{"compound": "α-cristobalite SiO2(101) with 4.9 single silanols per nm²", "system": "reaction O-Sn(NMe2)3* → O-Sn(NMe2)(NMeCH2)* + HNMe2 (hydrogen transfer between ligands; following O-H* + Sn(NMe2)4 → O-Sn(NMe2)3* + HNMe2; the grafted Sn is bonded to one O of the surface), 1.63 nm² cell", "method": "r2SCAN+rVV10", "remark": "not checked against measurements; a lower path may exist", "energy barrier [eV]": 1.94}
{"compound": "low-density a-InGaZnO4 model with ρ = 5.24 g·cm⁻³", "system": "In atom (bonded to 5 O at 2.10 to 2.19 Å), sample 5, generated by quenching, no defect introduced", "method": "DFT (r2SCAN)", "remark": "such values missed their lab check, which had only other elements; a learned potential made the glass", "¹¹⁵In quadrupolar coupling constant C_Q [MHz]": -148, "electric-field-gradient (EFG) asymmetry η": 0.89}